Computed values

Compound, Symmetry, System, Method, Remark, A(¹³C) principal value (smallest in magnitude) [MHz], A(¹³C) principal value (second largest in magnitude) [MHz], ¹³C hyperfine principal value A_zz (largest in magnitude) [MHz], Core-polarization contribution to the ¹³C isotropic hyperfine coupling constant [MHz]
4H-SiC, -, "defect pair of silicon-site titanium and fluorine in an interstitial position (Ti_{Si}–F_{i}), 4H polytype, charge 0, spin 1/2, on the quasi-cubic site of Si, about Cs symmetry, nucleus: C with 4 Si at 1.86 to 1.89 Å, 3.89 Å from the atom with the most spin, mean of 2 alike", HSE06 hybrid DFT, this charge is never the stable one, 10.6, 10.9, 13.5, -0.52
C, "Fd-3m, #227", "defect pair of a substitutional aluminum dopant and a carbon interstitial (Al_{C}–C_{i}), charge 0, spin 1/2, about C1 symmetry, nucleus: C with 4 C at 1.42 to 1.57 Å and 1 Al at 2.24 Å, 2.2 Å from the atom with the most spin", HSE06 hybrid DFT, -, 51.5, 52.5, 66.1, -3.12